[r²SCAN] B11 ZrAg (P4/nmm), at 9 GPa: theoretical electronic band gap = 0.00 eV
[GW (G₀W₀@PBEsol)] HfNiGe (F-43m), -3.6% biaxial strain in the (001) plane: theoretical electronic band gap = 0.97 eV
[PBEsol] anti-La2O3-type Mg3Sb2, at 1 GPa: lattice parameter a = 4.525 Å, c = 7.125 Å, density = 4.158 g/cm³, average nearest-neighbor distance ⟨dNN⟩ = 2.859 Å, shortest center-to-vertex distance in the Mg coordination polyhedron = 2.810 Å, longest Mg bond length in the first coordination shell = 3.222 Å [observed: Mg3Sb2 (P-3m1) at ambient pressure: density 4.088 g/cm³ (298 K); Mg3Sb2 (α, La2O3 type, P-3m1) at ambient pressure: a = 4.582, c = 7.243 Å]
[GW (G₀W₀@PBE)] cubic zinc(II) selenide, -1% biaxial strain in the (111) plane: theoretical Eg^dir = 2.412 eV [observed: unstrained ZnSe (zincblende, F-43m): band gap 2.82 eV (0 K)]